First-principles data

| Formula | Space group | Case | Method | Result | experimental value |
|---|---|---|---|---|---|
| potassium lutetium tetrafluoride | P2_1/m | - | DFT-r2SCAN | ρ_calc 5.94 g/cm^3; ΔE vs. competing phases 38 meV atom⁻¹; cohesive energy (E_coh) 5.38 eV/atom | KLuF4 (phase not stated): density = 5.2 g/cm³ |
| zirconium nitride iodide | P-3m1 | - | DFT-r2SCAN | ρ_calc 5.87 g/cm^3; ΔE vs. competing phases 38 meV atom⁻¹; cohesive energy (E_coh) 5.52 eV/atom | ZrNI (FeOCl type, Pmmn): density = 5.31 g/cm³ (X-ray density, X-ray powder diffraction) |
| LiLuPtSn | F-43m | - | DFT-PBE | ρ_calc 11.16 g/cm^3; ΔE vs. competing phases -30 meV atom⁻¹; cohesive energy (E_coh) 4.51 eV/atom | - |
| B4Co3OsY | Pc | spin polarization neglected | DFT-r2SCAN | ρ_calc 8.61 g/cm^3; cohesive energy (E_coh) 6.12 eV/atom; density of states at the Fermi energy 0.532 per eV per atom | - |
| CaMg8O9 | Immm | - | DFT-r2SCAN | ρ_calc 3.56 g/cm^3; ΔE vs. competing phases 49 meV atom⁻¹; cohesive energy (E_coh) 5.25 eV/atom | - |
| strontium metaborate | C2/c | - | r2SCAN+rVV10 | ρ_calc 3.41 g/cm^3; ΔE vs. competing phases 29 meV atom⁻¹; cohesive energy (E_coh) 6.65 eV/atom | - |
| AlGe2HO6 | Pnma | - | DFT-r2SCAN | ρ_calc 5.23 g/cm^3; ΔE vs. competing phases 2 meV atom⁻¹; cohesive energy (E_coh) 5.16 eV/atom | - |
| Ge2Mg2MnRu | P4/nmm | - | DFT-r2SCAN | ρ_calc 5.53 g/cm^3; ΔE vs. competing phases 1 meV atom⁻¹; cohesive energy (E_coh) 3.78 eV/atom; density of states at the Fermi energy 0.27 per eV per atom | - |
| AlInPoTe4 | I-4 | - | r2SCAN+rVV10 | ρ_calc 6.03 g/cm^3; ΔE vs. competing phases -26 meV atom⁻¹; cohesive energy (E_coh) 3.06 eV/atom | - |
| F2O3S2 | P1 | - | r2SCAN+D4 | ρ_calc 2.07 g/cm^3 | - |
| Fe2LiO4Rb | Pma2 | - | r2SCAN+U | ρ_calc 3.69 g/cm^3; ΔE vs. competing phases 44 meV atom⁻¹ | - |
| Ag2CdSe2 | P-3m1 | - | r2SCAN+rVV10 | ρ_calc 7.44 g/cm^3; cohesive energy (E_coh) 2.92 eV/atom; density of states at the Fermi energy 0.013 per eV per atom | - |
| MgRuGe | P4/nmm | - | DFT-r2SCAN | ρ_calc 6.36 g/cm^3; ΔE vs. competing phases -87 meV atom⁻¹; cohesive energy (E_coh) 4.33 eV/atom; density of states at the Fermi energy 0.31 per eV per atom | - |
| NiVO3 | P-1 | - | r2SCAN+rVV10 | ρ_calc 5.45 g/cm^3 | - |
| LaMoO6SrTi | Pc | - | DFT-r2SCAN | ρ_calc 6.18 g/cm^3; ΔE vs. competing phases 35 meV atom⁻¹; cohesive energy (E_coh) 6.44 eV/atom | - |
| Li2N3Na | Pmmm | - | DFT-r2SCAN | ρ_calc 2.00 g/cm^3; cohesive energy (E_coh) 3.36 eV/atom; density of states at the Fermi energy 0.20 per eV per atom | - |